First-principles data

| compound | symmetry | case | theory | density of states within about 0.2 eV of the Fermi energy [states/eV per atom] |
|---|---|---|---|---|
| hexagonal Pd₆Ge₂Si(101̄0) | P6̄2m, no. 189 | 5.8 Å thin film | PBE | 0.362 |